Computed values

D022 niobium trialuminide by optB88-vdW//rev-vdW-DF2 (remark: not checked against measurements) -> Gibbs free energy of formation at 200 °C (harmonic approximation) -0.383 eV per atom, Gibbs free energy of formation at 300 °C (harmonic approximation) -0.375 eV per atom, Gibbs free energy of formation at 400 °C (harmonic approximation) -0.367 eV per atom
Cu_6 on clean rutile TiO2(110), unreacted with the surface by HSE06+D3(BJ)//r2SCAN+rVV10 (remark: the same calculation in r2SCAN+rVV10 missed its lab check; the program warned about an electronic state; depends on the slab's thickness) -> energy of the heaped or upright form less the flat-lying form -0.22 eV
transfer of one H atom from adsorbed Cp to the Ru(10-11) surface to leave adsorbed cyclo[CCHCHCHCH] by rev-vdW-DF2 (remark: this method missed its lab check) -> forward barrier E_a,fwd, referenced to the adsorbed reactant 0.65 eV
alpha-Al2O3 (R-3c), Ge on Al's site next to interstitial H, charge +1, spin 1/2, about C1 symmetry, nucleus: O with 3 Al at 1.87 to 1.94 Å and 1 Ge at 2.14 Å, 2.14 Å from the atom with the most spin by HSE06 (remark: this charge is never the stable one) -> isotropic hyperfine parameter a for ¹⁷O -76.9 MHz, ¹⁷O dipolar hyperfine coupling T (A∥ = a_iso + 2T) -13.6 MHz, ¹⁷O NQCC 2.33 MHz, asymmetry parameter of the electric-field-gradient (EFG) tensor 0.46, Voronoi spin population of the atom 0.084 electrons, integrated s spin density inside the atomic PAW sphere 0.009 electrons
titanium disilicide (TiSi2) (Fddd, #70), vanadium on the titanium sublattice at the (001) stacking fault, with a shift of 1/4[110], axes b < a < c by PBEsol on r2SCAN geometries (remark: not checked against measurements) -> E_seg at the site nearest the fault plane, negative for binding -0.014 eV, minimum segregation energy among sites near the fault, negative if attractive -0.023 eV
4H-silicon carbide (P63mc, #186), hydrogen interstitial adjacent to a nitrogen atom occupying a carbon lattice site, on the quasi-cubic site of C, net spin 1 μB at charge +1 and 0 μB at charge 0 by r2SCAN + one-dimensional multiphonon theory with HSE06 coupling (remark: one charge is never the lowest (negative U); the carrier changes its orbital on the way; from an extrapolated curve; such values missed their lab check badly, and real capture can be far faster) -> direct NMP hole capture cross section, 300 K, charge state 0 9.6e-17 cm²
rhodium metal (Rh) (Fm-3m, #225), freestanding 0.76 nm (100) film, 4 atomic layers, with 6.9 F atoms/nm² adsorbed in an ordered layer on the top face by PBEsol on rescaled r2SCAN geometries (remark: this method missed its lab check on elements' work functions) -> mean work function φ (upper and lower surfaces) 5.81 eV
hydroxylated α-cristobalite SiO2(101) with 4.9 single silanols per nm², reaction Hf-O-H* + HfCl4 → Hf-O-HfCl3* + HCl (next cycle's ligand exchange; following O-H* + HfCl4 → O-HfCl3* + HCl and then O-HfCl3* + H2O → O-HfCl2(OH)* + HCl and then O-HfCl2(OH)* + H2O → O-HfCl(OH)2* + HCl and then O-HfCl(OH)2* + H2O → O-Hf(OH)3* + HCl; the grafted Hf is bonded to one O and one OH of the surface), 1.63 nm² cell by transition-state theory on ωB97M-V//r2SCAN+rVV10 (remark: r2SCAN+rVV10 missed its lab check on barriers; a lower path may exist) -> log₁₀ of the first-order rate constant for reaction from the adsorbed state, in s⁻¹, at 100 °C -4.1, log₁₀ of the first-order rate constant for reaction from the adsorbed state, in s⁻¹, at 200 °C -0.4, log₁₀ of the first-order rate constant for reaction from the adsorbed state, in s⁻¹, at 300 °C 2.0, log₁₀ of the first-order rate constant for reaction from the adsorbed state, in s⁻¹, at 400 °C 3.7